DFT results

We ran transition-state theory on r2SCAN+rVV10 (no better than guessing on published processes) on the initial uptake of (cyclopentadienyl)tris(dimethylamido)hafnium with no inhibitor on bare Cu(111) versus dried amorphous SiO2, with strained, exposed Si and 1.4 free OH per nm² (precursor gas at 10 Pa) (remark: this method missed its lab check on sticking probabilities; first steps on ideal surfaces, not a film's selectivity; one patch of a glass that a learned potential made; the slab has a lower form; this approach missed its lab check on selectivity; uptake on Cu(111) may be too high; uptake on dried SiO2 may be too high) and found that its log10 of the uptake rate on Cu(111) over that on dried SiO2 (150 °C) is 0.0, its log10 of the uptake rate on Cu(111) over that on dried SiO2 (250 °C) is -0.1 and its log10 of the uptake rate on Cu(111) over that on dried SiO2 (350 °C) is -0.8.